First-principles data

Calculations on a (0001) slab of B6C [R-3m, rhombohedral] (terminated by 3 B, with C beneath) with r2SCAN meta-GGA yield a mean in-plane tensile surface stress of -0.3 N/m.
Calculations on a (001) slab of BaCu2Te2 [Pnma, orthorhombic] (Ba-terminated, with Te beneath) with r2SCAN+rVV10 yield a mean in-plane tensile surface stress of 0.0 N/m.
With r2SCAN meta-GGA, we obtain for a (131) slab of TiAl2 [Cmmm, orthorhombic] (TiAl2-terminated, with TiAl2 beneath) a mean in-plane tensile surface stress of 2.1 N/m.
With r2SCAN meta-GGA, we obtain for a (101) slab of K3Cu2F7 [I4/mmm, tetragonal] (terminated by a half-occupied layer of F, with CuF, F and K beneath) a mean in-plane tensile surface stress of -0.1 N/m.